First-principles data

| crystal | space group | case | functional | remark | surface energy σ [J/m²] |
|---|---|---|---|---|---|
| ZrIrPtZn intermetallic | No. 119 | (100) facet, 8.2 Å thick film | PET-OMAD-S (machine-learned potential) | - | 2.08 |
| (010)-oriented ordered Hg0.5Zn0.5S0.25Te0.75 surface | No. 8 | 10.8 Å thick film | PBEsol | - | 0.19 |
| LaZrCu intermetallic | No. 63 | (001) facet, 4.9 Å thick film | r2SCAN+D3(BJ) | - | 1.38 |
| (110)-oriented gallium tantalate surface | No. 12 | 3.6 Å thick film | SCAN | doubtful: it includes the strain energy of another functional's geometry | 0.82 |
| actinium thallium selenide AcTlSe2 | No. 166 | (10-10) facet, 13.0 Å thick film | r2SCAN | - | 0.60 |
| Ca4PtAu intermetallic | No. 123 | (101) facet, 8.1 Å thick film | PBEsol | - | 0.52 |
| (311)-oriented simple cubic polonium surface | - | 7.0 Å thick film | optPBE-vdW | doubtful: it includes the strain energy of another functional's geometry | 0.36 |
| Co2NiCu intermetallic | No. 119 | (100) facet, 3.5 Å thick film | EAM (force field) | - | 1.92 |
| Nb5W4Mo | P4/mmm | (110) surface, 6.8 Å film | PBEsol | - | 3.06 |
| IrBi2 intermetallic | No. 12 | (110) facet, 7.8 Å thick film | HISS | doubtful: it includes the strain energy of another functional's geometry | 0.93 |
| BaY2Ag3 | P4/mmm | (110) surface, 10.5 Å film | PET-OMat-S (machine-learned potential) | - | 0.56 |
| (100)-oriented FeCuSr2O3S surface | No. 129 | 9.6 Å thick film | PBEsol | - | 0.89 |
| Ta5W4 | I4/mmm | (110) surface, 13.7 Å film | EAM (force field) | - | 2.15 |
| La4YSe5 | I4/mmm | (110) surface, 8.9 Å film | r2SCAN+rVV10 | - | 0.68 |
| Ti5Ru4Cu | P4/m | (101) surface, 11.1 Å film | r2SCAN | - | 2.74 |
| Ti4CuGa5 intermetallic | No. 83 | (110) facet, 8.8 Å thick film | LDA | doubtful: it includes the strain energy of another functional's geometry | 2.23 |
| La5Ga4Al | P4/mmm | (110) surface, 10.5 Å film | PBEsol | - | 0.92 |
| (11-20)-oriented YNaSSe surface | No. 160 | 4.0 Å thick film | MACE-MPA-0 (machine-learned potential) | - | 0.58 |
| Co3NiCu3 | I4mm | (100) surface, 6.2 Å film | r2SCAN | - | 2.21 |
| cesium lithium cadmium oxide CsLiCd3O4 | No. 8 | (010) facet, 7.5 Å thick film | HSE06 | doubtful: it includes the strain energy of another functional's geometry | 0.68 |
| rubidium potassium technetium oxide Rb2KTcO4 | No. 82 | (100) facet, 12.7 Å thick film | r2SCAN | - | 0.25 |
| WNi3 intermetallic | No. 194 | (10-10) facet, 8.7 Å thick film | MS-B86bl | doubtful: it includes the strain energy of another functional's geometry | 2.19 |
| Zr3C | R-3m | (11-20) surface, 8.1 Å film | HSE06 | doubtful: it includes the strain energy of another functional's geometry | 2.15 |
| yttrium scandium aluminum oxide Y2ScAlO6 | No. 14 | (010) facet, 8.3 Å thick film | PBEsol | - | 1.42 |
| Mg3La3IrPd2 | P-62m | (10-10) surface, 13.0 Å film | PET-OMat-S (machine-learned potential) | - | 0.81 |
| (110)-oriented WVGeSi3 surface | No. 99 | 9.0 Å thick film | r2SCAN | - | 2.17 |
| barium calcium cadmium antimonide BaCaCdSb2 | No. 36 | (100) facet, 7.1 Å thick film | PET-OMat-S (machine-learned potential) | - | 0.59 |
| TaRhCoZn intermetallic | No. 216 | (110) facet, 4.2 Å thick film | optPBE-vdW | doubtful: it includes the strain energy of another functional's geometry | 1.88 |
| LaCu2GaGe | P4/nmm | (100) surface, 8.4 Å film | PET-MAD-S 1.6 (machine-learned potential) | - | 1.30 |
| cerium nickel silicide CeNi2Si2 | No. 139 | (100) facet, 8.0 Å thick film | r2SCAN | doubtful: it includes the strain energy of another functional's geometry | 1.66 |
| barium calcium rhenium oxide Ba2CaReO6 | No. 87 | (100) facet, 5.9 Å thick film | r2SCAN | - | 1.04 |
| NbAu2 | Cmcm | (001) surface, 12.0 Å film | SOGGA | doubtful: it includes the strain energy of another functional's geometry | 1.43 |